Calculated properties

formula & space group & theory & result \\
\hline
SnAl4O7 & No. 31 & DFT-r2SCAN & mean on site force constant (Al) 456 N/m; mean on site force constant (Sn) 146 N/m; mean on site force constant (O) 292 N/m \\
LaPb6O7Br & No. 63 & r2SCAN+rVV10 & mean on site force constant (Pb) 155 N/m; mean on site force constant (La) 145 N/m; mean on site force constant (O) 129 N/m; mean on site force constant (Br) 27 N/m \\
InLiSi2O6 & No. 15 & DFT-r2SCAN & mean on site force constant (Li) 58 N/m; mean on site force constant (In) 299 N/m; mean on site force constant (Si) 733 N/m; mean on site force constant (O) 330 N/m \\
HfLiKCl6 & No. 163 & r2SCAN+rVV10 & mean on site force constant (K) 34 N/m; mean on site force constant (Li) 25 N/m; mean on site force constant (Hf) 253 N/m; mean on site force constant (Cl) 76 N/m \\
Ir2ZnS4 & No. 227 & DFT-r2SCAN & mean on site force constant (Zn) 86 N/m; mean on site force constant (Ir) 349 N/m; mean on site force constant (S) 209 N/m \\
W2CrYO8 & No. 13 & r2SCAN+U & mean on site force constant (Y) 244 N/m; mean on site force constant (Cr) 262 N/m; mean on site force constant (W) 561 N/m; mean on site force constant (O) 224 N/m \\
ZnMgTe2 & No. 115 & r2SCAN+rVV10 & mean on site force constant (Mg) 86 N/m; mean on site force constant (Zn) 79 N/m; mean on site force constant (Te) 108 N/m \\
Cs2HgPb & Cmcm & DFT-r2SCAN & mean on site force constant (Cs) 15 N/m; mean on site force constant (Hg) 51 N/m; mean on site force constant (Pb) 57 N/m \\
RbVP2S7 & C2 & r2SCAN+rVV10 & mean on site force constant (Rb) 21 N/m; mean on site force constant (V) 158 N/m; mean on site force constant (P) 366 N/m; mean on site force constant (S) 158 N/m \\
CsCaP3O9 & Pnma & DFT-r2SCAN & mean on site force constant (Cs) 31 N/m; mean on site force constant (Ca) 144 N/m; mean on site force constant (P) 1039 N/m; mean on site force constant (O) 381 N/m \\
RhCeAs & No. 62 & DFT-r2SCAN & mean on site force constant (Ce) 100 N/m; mean on site force constant (Rh) 106 N/m; mean on site force constant (As) 143 N/m \\
Ba3HoRu2O9 & P63/mmc & DFT-r2SCAN & mean on site force constant (Ba) 78 N/m; mean on site force constant (Ho) 266 N/m; mean on site force constant (Ru) 561 N/m; mean on site force constant (O) 171 N/m \\
GaY2SbO7 & No. 74 & DFT-r2SCAN & mean on site force constant (Y) 206 N/m; mean on site force constant (Ga) 245 N/m; mean on site force constant (Sb) 632 N/m; mean on site force constant (O) 219 N/m \\
TaCl4F & No. 82 & r2SCAN+rVV10 & mean on site force constant (Ta) 422 N/m; mean on site force constant (Cl) 112 N/m; mean on site force constant (F) 127 N/m \\
Cs3P6N11 & No. 213 & DFT-r2SCAN & mean on site force constant (Cs) 44 N/m; mean on site force constant (P) 774 N/m; mean on site force constant (N) 446 N/m \\
rutile FeF2 & P42/mnm & r2SCAN+U & mean on site force constant (Fe) 189 N/m; mean on site force constant (F) 106 N/m \\